Computed values

When an added F atom (bonded to 2 Ga at 2.06 to 2.16 Å with an angle of 121°; 1.3 Å into the GaN from the interface at the Ga face (0001) of GaN) at an N vacancy with added F (charge +2; 1.3 Å into the GaN from the interface at the Ga face (0001) of GaN) in a stack of GaN(0001)–Al<sub>2</sub>O<sub>3</sub> interface structure is calculated with HSE (remark: one small model of the interface; the glass has partly ordered), the IAO atomic charge of fluorine in the electronic ground state is -0.45 e.
When an added F atom (bonded to 2 Hf at 2.12 to 2.18 Å with an angle of 109°; 1.0 Å into the amorphous HfO2 from the interface) at an O vacancy with added 2 F (charge 0; 0.5 Å into the amorphous HfO2 from the interface) in a stack of amorphous HfO2 on amorphous SiO2 is calculated with HSE (remark: one small model of the interface; includes a wider rearrangement of the stack), the IAO atomic charge of fluorine in the electronic ground state is -0.51 e.